ordered Rb₀.₂₅K₀.₇₅Cu₃Se₂ in Pm by DD-r²SCANH with spin-orbit coupling → theoretical energy gap 1.1 eV
Ca₂PbSnSi₂O₁₀ in P1̄, neutral O vacancy, at the O-rich extreme by B3LYP → ΔEf 1.9 eV
Bi₇SnSi₅O₂₀(AsO₄) in P1 by hybrid DFT (HSE06) → theoretical energy gap 3.7 eV
ordered AlGe₀.₅Si₀.₅Te in P3̄m1 by hybrid DFT (HSE06) → theoretical energy gap 1.5 eV